First-principles data

According to DFT-PBE, the (110) surface of Ca2SrPBi (P4/mmm) (9.2 Å film) has an electron affinity of 3.4 eV.

At the optB86b-vdW level, Ag3 Co4 Cu1 (P-6m2) shows a net spin moment of 0.8 μB per atom.

According to DFT-r2SCAN, the (100) surface plane of beta-Ga2O3 (slab thickness = 17.9 Å) has an IP of 7.4 eV.

At the PBE+D3(BJ) level, a 2D form of Pd1 S3 Se3 Ta2 (Cm) (2 layers thick) (remark: doubtful) shows a workfunction of 5.3 eV.

At the vdW-DF level, As substituting for Se (site 4 of 5) in Zr2Sn2S3Se5 (P1) (1 in 10) (remark: doubtful: it includes the strain energy of another functional's geometry) shows a substitution energy of 1.5 eV.

At the MACE-MPA-0 (machine-learned potential) level, Cd2 Hg1 Mg2 Te5 (R3m) shows a stiffness matrix element C44 of 10.30 GPa and a Poisson's ratio (Voigt–Reuss–Hill average) of 0.334.

At the DFT-PBE level, the (111) surface plane of L12 LaPd3 (slab thickness = 4.9 Å) shows a surface formation energy of 1.0 J/m2.

At the PBEsol+D3(BJ) level, a neutral Te-on-Bi antisite in a sheet of BiSbTe3 (35-atom cell) shows a workfunction of 4.3 eV.